With HSEsol, we obtain for RuCo2IrRh2Al6 [Pmm2] (Pmm2 ordering, 50% unlike pairs) (remark: doubtful: it includes the strain energy of another functional's geometry) an energy measured from that of the Pmm2 ordering with an unlike-pair fraction of 33% of -3.808 meV/atom.